DFT-r2SCAN predicts that intermetallic MnAl3 (space group I4/mmm, No. 139) has a smallest aluminum–aluminum separation d_min of 2.71 Å and a nearest-neighbour bond length d(Mn–Al) of 2.71 Å.
r2SCAN+rVV10 gives Na2PmPuTe4 (space group P2/m) an effective hole mass parallel to b of 0.29 m0, a hole effective mass mh* at 4° from [100] of 0.72 m0 and a mh* (4° from c*) of 3.9 m0.
DFT-r2SCAN predicts that Sc7Hf (space group Fm-3m) has a L* (CIELAB colour) of 76, an a* of 3, a b* value of 8 and a chroma C* of 8.
DFT-r2SCAN predicts that the sodium uranium vanadium sulfide Na3U2VS6 (space group C2/m, No. 12) has an energy above the hull (EAH) of 19 meV atom⁻¹, an E_coh of 4.69 eV/atom, a mass density of 4.94 g/cm3 and a formation energy with SOC of -1.640 eV/atom.
DFT-r2SCAN predicts that Ti5Pd (space group P4/mmm) has a logarithmic derivative of the magnetic moment with respect to volume of 4.21 and a bulk modulus (K) of 115 GPa.
r2SCAN+U predicts that Cs3Li2NpBr9 (space group P-3m1) has a nearest-neighbour bond length d(Li–Br) of 2.48 Å, a nearest-neighbour bond length d(Np–Br) of 2.77 Å and a nearest-neighbour bond length d(Cs–Br) of 3.77 Å.
DFT-r2SCAN predicts that SrLu2O4 (space group Fd-3m) has a valence-band separation Ev1 − Ev2 of 0.00 eV.
DFT-r2SCAN predicts that Mg2PdSn2 (space group I41/amd) has a Vzz at the Mg nucleus of 1.57 ×10²¹ V/m², a Mg quadrupolar asymmetry parameter ηQ of 0.78, a Mg quadrupolar coupling constant CQ (absolute value) of 7.58 MHz, a frequency of the uppermost Mg NQR line of 2.08 MHz, a Vzz at the Pd nucleus of 1.25 ×10²¹ V/m² and a Pd quadrupolar asymmetry parameter ηQ of 0.00.
r2SCAN+rVV10 gives C16H15Cl2NO2S (space group P-1, No. 2) an energy above the hull (EAH) of 267 meV atom⁻¹, an E_coh of 4.84 eV/atom and a mass density of 1.54 g/cm3.
r2SCAN shifted to the HSE06 gap gives SrEu(CN2)Br2 (space group Cm) a principal refractive index at 589 nm (axis inclined 22° to c) of 1.79, a refractive index along the b axis at 589 nm of 1.80 and an index of refraction at 14° to the a-axis for a wavelength of 589 nm of 2.02.
DFT-r2SCAN gives intermetallic Y6RhZn (space group I4/mmm, No. 139) a heat of formation of -0.27 eV/atom.
DFT-r2SCAN gives intermetallic V6AuSn (space group Amm2, No. 38) a Vzz at the Sn nucleus of 1.89 ×10²¹ V/m² and a Sn quadrupolar asymmetry parameter ηQ of 0.61.
DFT-r2SCAN predicts that intermetallic Sr2PdCuGa4 (space group Amm2, No. 38) has a real part ε1 of the complex permittivity for 633 nm light of -4.5 and an imaginary relative permittivity (2nk) at 633 nm of 11.
DFT-r2SCAN gives the yttrium iridium silicide Y3Ir2Si4 (space group C2/m, No. 12) a C46 of 1.3 GPa.
DFT-HSE06 predicts that the strontium silver lead bromide SrAg2PbBr6 (space group R-3, No. 148) has a computed band gap of 4.01 eV.
r2SCAN+rVV10 gives Nb2Po4OCl10 (space group P-1, No. 2) a Nb 4d orbital occupancy per atom of 2.9, a band center ε_4d − E_VBM of occupied Nb states of -4.31 eV, a Po 6p orbital occupancy per atom of 3.5, a band center ε_6p − E_VBM of occupied Po states of -1.98 eV, an O 2p orbital occupancy per atom of 4.7 and a band center ε_2p − E_VBM of occupied O states of -4.68 eV.